DFT results

SnInNb6 in Pm-3, neutral point defect Va_In, vs. pure elements, 32 atoms/cell by PET-OMat-S (machine-learned potential) → defect formation energy 3.2 eV
ordered Hf0.5Zr0.5O2 in Pmmn, neutral point defect Zr_Hf, vs. pure elements, 48 atoms/cell by MACE-MPA-0+D3(BJ) (machine-learned potential) → defect formation energy 0.6 eV
Na3Cl2I in P-3m1, neutral Na vacancy (next to 3 Cl and 3 I), 24-atom cell, from the pure elements by SevenNet-0+D3(BJ) (machine-learned potential) → defect formation energy 3.1 eV
Al2Ti4CN in P-3m1, neutral point defect Va_Al, vs. pure elements, 32 atoms/cell by PET-OMAD-S (machine-learned potential) → defect formation energy 2.7 eV
MoW2N3 in P-6m2, neutral point defect Va_W, (0001) biaxial strain ε = +2%, 24-atom cell, relative to the pure elements by DFT-PBEsol → defect formation energy -1.2 eV
molybdenum diarsenide (MoAs2) in I4/mmm, neutral point defect B_i, 27-atom supercell, As-rich conditions by DFT (LDA) (remark: doubtful: it includes the strain energy of another functional's geometry) → defect formation energy 3.7 eV
Ge2Si in I-4m2, neutral Cu interstitial, 30-atom cell, Si-rich by DFT-PBEsol (remark: doubtful: it includes the strain energy of another functional's geometry) → defect formation energy 1.3 eV
MnB2 in P6/mmm, neutral N interstitial, 24-atom cell, Mn-rich by DFT-PBE (remark: not the ground state) → defect formation energy 4.8 eV
ZnPd2La in P6_3/mmc, neutral point defect C_i, vs. pure elements, 32 atoms/cell by DFT-PBEsol → defect formation energy 2.3 eV
zincblende cadmium(II) oxide, neutral point defect Va_O, 32-atom supercell, O-rich conditions by revPBE (remark: doubtful: it includes the strain energy of another functional's geometry) → defect formation energy 1.8 eV
germanium(IV) nitride (Ge3N4) in I-43d, neutral point defect Va_N, 28-atom supercell, N-rich conditions by DFT-PBEsol → defect formation energy 2.6 eV
ordered Mg0.5Zn0.5Se in R-3m, neutral point defect Mg_Zn, vs. pure elements, 28 atoms/cell by DFT-r2SCAN → defect formation energy -1.9 eV
Zr4C3N in R-3m, neutral point defect O_i, vs. pure elements, 32 atoms/cell by MACE-MPA-0 (machine-learned potential) → defect formation energy 0.1 eV
Mn2Na2AsSb in P4mm, neutral point defect Va_Sb, vs. pure elements, 24 atoms/cell by SevenNet-0 (machine-learned potential) → defect formation energy 2.0 eV
GeSb2S2Te2, neutral point defect S_Te (next to 3 Sb) in a sheet, vs. pure elements, 28 atoms/cell by PET-OMat-S (machine-learned potential) → defect formation energy -0.2 eV
MoSeTe in P6_3mc, neutral point defect Va_Te, vs. pure elements, 24 atoms/cell by DFT (LDA) (remark: doubtful: it includes the strain energy of another functional's geometry) → defect formation energy 2.9 eV
Pt2Ti2GeSi in R3m, neutral point defect Ti_Pt (next to 1 Ge, 3 Si and 4 Ti), vs. pure elements, 24 atoms/cell by DFT-PBE (remark: doubtful: it includes the strain energy of another functional's geometry) → defect formation energy 4.8 eV
rocksalt zirconium mononitride, neutral point defect Va_Zr, 32-atom supercell, Zr-rich conditions by DFT-r2SCAN → defect formation energy 2.9 eV
Al2InSb3 in Cm, neutral point defect Va_In, vs. pure elements, 30 atoms/cell by DFT-PBEsol → defect formation energy 2.4 eV
Hf6C5 in C2/m, neutral point defect Va_Hf (site 2 of 2), 33-atom supercell, C-rich conditions by PET-OMAD-S (machine-learned potential) → defect formation energy 4.9 eV
ScBAs2 in Cm, neutral point defect Va_As (site 3 of 6), vs. pure elements, 36 atoms/cell by DFT-r2SCAN (remark: doubtful: it includes the strain energy of another functional's geometry) → defect formation energy 4.0 eV
tungsten mononitride (WN) in P3m1, neutral point defect B_i, in-plane strain: +1% biaxial, plane: (0001), cell size: 36 atoms, μ_W at the W-rich limit by DFT-PBE (remark: doubtful: it includes the strain energy of another functional's geometry) → defect formation energy 3.7 eV
AlIr3 in Pm-3m, neutral point defect Va_Al, 32-atom supercell, Ir-rich conditions by rev-vdW-DF2 (remark: doubtful: it includes the strain energy of another functional's geometry) → defect formation energy 2.5 eV
ordered Ge2.5Si0.5N4 in Pm, neutral point defect Va_N (site 3 of 8), vs. pure elements, 28 atoms/cell by DFT-PBEsol → defect formation energy 2.7 eV